Calculated properties

| Formula | System | Theory | Remark | Shortest bond from adsorbate C to surface N [Å] | Shortest hydrogen bond (N-H···F, from the surface's H to the acceptor) [Å] | Largest change in C-F bond length on adsorption [Å] |
|---|---|---|---|---|---|---|
| CF3 adsorbed on TiN(111), with a full layer of NH in the places of the next N | coverage 1.08 per nm², intact | r²SCAN+rVV10 | an idealized termination; a bond of the surface opens | 1.35 | 2.03 | 0.074 |